Calculated properties

We ran r²SCAN+rVV10 on Zr$_2$MoCu (No. 225) and found that its density of states within about 0.4 eV of the Fermi level is 0.686 states/eV per atom.

We ran r²SCAN on a neutral missing Y atom (VY) in YPd$_2$Al$_3$ (No. 191) (54-atom cell) and found that its density of states within about 0.4 eV of the Fermi level is 0.421 states/eV per atom.